DFT results

- In5As3Se3 (Pmm2, no. 25), positive charge carriers (holes): HSE06 with spin–orbit coupling Seebeck coefficient at 900 K (doping 1e+18 per cm³) 467 μV/K, Seebeck coefficient at 900 K (doping 1e+19 per cm³) 469 μV/K, Seebeck coefficient at 900 K (doping 1e+20 per cm³) 277 μV/K, Seebeck coefficient at 900 K (doping 1e+21 per cm³) 105 μV/K